1. monoclinic Pb$_{3}$Zn$_{2}$S$_{2}$Te$_{3}$ in Cm: HSE06 hybrid DFT shortest interatomic distance 2.269 angstrom
2. Ta$_{2}$AuAl, slab model of the (110) surface, ≈8-Å-thick layer: HSE06 hybrid DFT E$_{vac}$ − E$_{F}$ 4.48 eV
3. tetragonal Ba$_{3}$PtO$_{4}$ in I4/mmm, neutral platinum monovacancy (V$_{Pt}$), supercell of 32 atoms: HSEsol calculated max. energy gap near E$_{F}$ 2.054 eV, calculated energy separation between the highest filled and lowest empty states 0.602 eV, net spin magnetic moment per cell 0.000 μB, largest local spin magnetic moment μ$_{spin}$ 0.529 μB
4. orthorhombic VCrB$_{2}$ in Amm2, neutral vanadium monovacancy (v$_{V}$), pure-element reservoirs, 28-atom supercell: PET-OMAD-S (machine-learned potential) energy of formation 3.92 eV
5. orthorhombic Hf$_{2}$ZrIn$_{3}$ in Cmmm, (010) facet, film thickness 19.7 Å: optB88-vdW (remark: doubtful) average DOS within approximately ±0.2 eV of the Fermi level 0.691 states/eV per atom
6. rhombohedral Sc$_{4}$RuCu$_{2}$Ga in R$\bar{3}$m, (10$\bar{1}$0) facet, film thickness 3.9 Å: HSE06 hybrid DFT (remark: doubtful: it includes the strain energy of another functional's geometry) surface energy per unit area 1.59 J m⁻²
7. tetragonal ScRuCo$_{2}$C in P4/mmm: OFR2 average DOS within approximately ±0.4 eV of the Fermi level 0.475 states/eV per atom, spin polarization ratio near the Fermi energy -29.52 %, largest local spin magnetic moment μ$_{spin}$ 0.598 μB
8. TaRu2In in P4/mmm, (110) surface, 9.0 Å film: DFT (PBEsol) surface energy per unit area 2.18 J m⁻²